* F6GaSr [Fm-3m]: r2SCAN states at the Fermi level 1.35 per eV per atom
* LaRhSi [P4/nmm]: r2SCAN states at the Fermi level 0.16 per eV per atom
* Mg2Ra3Sb4 [C2/m]: r2SCAN+rVV10 states at the Fermi level 0.085 per eV per atom
* Fe2Rh3 [C2/m]: r2SCAN states at the Fermi level 0.96 per eV per atom
* AlInMg2 [P4/mmm]: r2SCAN states at the Fermi level 0.36 per eV per atom
* YScMg3 [P-1]: r2SCAN states at the Fermi level 0.79 per eV per atom
* CrIrNiW [Pmmm]: r2SCAN states at the Fermi level 0.45 per eV per atom
* ytterbium rhodium silicide [I4/mmm]: r2SCAN states at the Fermi level 0.69 per eV per atom
* IrN4Zr6 [Cmcm]: r2SCAN states at the Fermi level 0.37 per eV per atom
* MoTa [Cmmm]: r2SCAN states at the Fermi level 0.70 per eV per atom
* CuMgZnZr [F-43m]: r2SCAN states at the Fermi level 0.39 per eV per atom
* BiPd9Sc2 [P4/mmm]: r2SCAN states at the Fermi level 0.19 per eV per atom
* Cu4Sc3Si4 [Immm]: r2SCAN states at the Fermi level 0.39 per eV per atom
* Au3NbZn2 [P4/mmm]: r2SCAN states at the Fermi level 0.37 per eV per atom
* Nb4RhTa4 [I4/mmm]: r2SCAN states at the Fermi level 0.85 per eV per atom
* InO20Ru4Sr10 [I4/m]: r2SCAN states at the Fermi level 0.053 per eV per atom
* Au2SnY2 [P42/mnm]: r2SCAN states at the Fermi level 0.33 per eV per atom
* AgIn3LaPt2Y2 [Amm2]: r2SCAN states at the Fermi level 0.48 per eV per atom
* Mg2NiIn8 [P4/mmm]: r2SCAN states at the Fermi level 0.41 per eV per atom
* MgTi3 [P-6m2]: r2SCAN states at the Fermi level 0.87 per eV per atom
* manganese aluminum germanide [Amm2]: r2SCAN states at the Fermi level 0.26 per eV per atom
* NiPdCuZn [F-43m]: r2SCAN states at the Fermi level 0.20 per eV per atom
* YRh5As2 [Immm]: r2SCAN states at the Fermi level 0.63 per eV per atom
* TiCoAl [P63/mmc]: r2SCAN states at the Fermi level 0.12 per eV per atom
* GaPd2Zr [Pmmn]: r2SCAN states at the Fermi level 0.64 per eV per atom
* Ag5Au4Cu2 [P2/m]: r2SCAN states at the Fermi level 0.26 per eV per atom
* Au2Pt [R-3m]: r2SCAN states at the Fermi level 0.40 per eV per atom
* In4MnPd5 [P4/mmm]: r2SCAN states at the Fermi level 0.35 per eV per atom
* Cu2SF [Imma]: r2SCAN states at the Fermi level 0.45 per eV per atom
* Al2BaMgZn2 [P-3m1]: r2SCAN states at the Fermi level 0.44 per eV per atom
* Co4Ga2Sc3 [C2/m]: r2SCAN states at the Fermi level 0.63 per eV per atom
* Co5Ga4W [P4/mmm]: r2SCAN states at the Fermi level 0.27 per eV per atom